Simulation summary

Co3Ni5Si3Ge in Pm, +1.12% shear strain between [001] and [100] by DFT (PBEsol) → mean density of states in a window of roughly ±0.4 eV centred on E_F 0.628 states/eV per atom, elastic strain energy 0.267 meV atom⁻¹, shear stress 0.731 GPa
tantalum molybdenum sulfide (TaMo3S8) in #187, uniaxial strain ε = +3% along [0001] by PBE+D3(BJ) → mean density of states in a window of roughly ±0.4 eV centred on E_F 0.173 states/eV per atom, elastic strain energy 2.644 meV atom⁻¹, uniaxial stress (tension positive) 1.476 GPa
titanium molybdenum nitride (Ti3Mo5N8) in #25, uniaxial strain ε = -1.5% along [001] by DFT (PBE) → mean density of states in a window of roughly ±0.4 eV centred on E_F 0.322 states/eV per atom, elastic strain energy 3.596 meV atom⁻¹, uniaxial stress (tension positive) -7.446 GPa
tungsten zirconium telluride (WZr3Te8) in #44 by optB88-vdW → mean density of states in a window of roughly ±0.4 eV centred on E_F 0.583 states/eV per atom
calcium silver cobalt arsenide (CaAgCoAs2) in #119 by optB88-vdW → mean density of states in a window of roughly ±0.4 eV centred on E_F 0.725 states/eV per atom, largest local magnetic moment (spin contribution) 1.155 μ_B
ordered Si1.5Ge0.5C in #156, pressure: 4.5 GPa by rev-vdW-DF2 → mean density of states in a window of roughly ±0.4 eV centred on E_F 0.213 states/eV per atom
manganese iridium nitride (Mn3IrN) in #115, uniaxial strain ε = -0.8% along [100] by DFT (PBE) → mean density of states in a window of roughly ±0.4 eV centred on E_F 0.642 states/eV per atom, largest local magnetic moment (spin contribution) 2.721 μ_B, elastic strain energy 0.790 meV atom⁻¹, uniaxial stress (tension positive) -2.535 GPa
tungsten molybdenum vanadium sulfide (WMo2VS8) in #25, (100)-plane biaxial strain: -2.25%, cell clamped out of plane by PBE+D3(BJ) → mean density of states in a window of roughly ±0.4 eV centred on E_F 0.243 states/eV per atom, elastic strain energy 9.995 meV atom⁻¹, mean in-plane stress (negative in compression) -4.161 GPa
NiAs-type vanadium monophosphide by DFT (PBE) → mean density of states in a window of roughly ±0.4 eV centred on E_F 0.611 states/eV per atom
ordered Zr0.25Ti0.75Si2 in #38 by DFT (PBEsol) → mean density of states in a window of roughly ±0.4 eV centred on E_F 0.287 states/eV per atom
tungsten hafnium oxide (WHf3O8) in #65 by DFT (r2SCAN) (remark: doubtful: the average over energy may be far from the value at the Fermi level itself, and can even change the other way) → mean density of states in a window of roughly ±0.4 eV centred on E_F 0.503 states/eV per atom
Al4Ga4N7As in #6, pressure: 4.5 GPa by PBEsol+D3(BJ) → mean density of states in a window of roughly ±0.4 eV centred on E_F 0.056 states/eV per atom
TaWSe4 in P-3m1 by DFT (PBE) → mean density of states in a window of roughly ±0.4 eV centred on E_F 0.342 states/eV per atom
WHfS2Se2 in #156 by DFT (r2SCAN) → mean density of states in a window of roughly ±0.4 eV centred on E_F 0.129 states/eV per atom
Mn2BiCl in P4mm by vdW-DF-cx (remark: doubtful) → mean density of states in a window of roughly ±0.4 eV centred on E_F 0.656 states/eV per atom
ruthenium cobalt nickel silicide (RuCo2NiSi8) in #123 by DFT (r2SCAN) → mean density of states in a window of roughly ±0.4 eV centred on E_F 0.323 states/eV per atom
Nb7MoN8 in Pmm2 by DFT (PBEsol) → mean density of states in a window of roughly ±0.4 eV centred on E_F 0.226 states/eV per atom
PtAu intermetallic in #123 by RPBE (remark: doubtful) → mean density of states in a window of roughly ±0.4 eV centred on E_F 0.817 states/eV per atom, total-energy difference E − E(ordered R-3m) 54.23 meV atom⁻¹
Na8InHg3Pb4 in P-6m2, +3% biaxial strain in the (0001) plane, other dimensions held by DFT (PBE) → mean density of states in a window of roughly ±0.4 eV centred on E_F 0.338 states/eV per atom, elastic strain energy 10.03 meV atom⁻¹, mean in-plane stress (negative in compression) 1.571 GPa
ordered Nb0.75Ta0.25O2 in #21, (100)-plane biaxial strain: +2%, cell clamped out of plane by DFT (r2SCAN) (remark: doubtful) → mean density of states in a window of roughly ±0.4 eV centred on E_F 0.214 states/eV per atom, elastic strain energy 9.493 meV atom⁻¹
AlGaBiInSb4 in #39, biaxial ε_∥ = -3%, (100) plane by DFT (LDA) → mean density of states in a window of roughly ±0.4 eV centred on E_F 0.280 states/eV per atom
titanium tungsten iridium silicide (Ti4W3IrSi8) in #6, uniaxial strain ε = +2% along [010] by DFT (PBE) → mean density of states in a window of roughly ±0.4 eV centred on E_F 0.597 states/eV per atom
PbSi5C2Ge4 in #6, lattice parameters set to SnSi5C2Ge4 values by LAK (remark: doubtful) → mean density of states in a window of roughly ±0.4 eV centred on E_F 0.198 states/eV per atom
SrYCoO4 in I4mm by AM05 → mean density of states in a window of roughly ±0.4 eV centred on E_F 0.306 states/eV per atom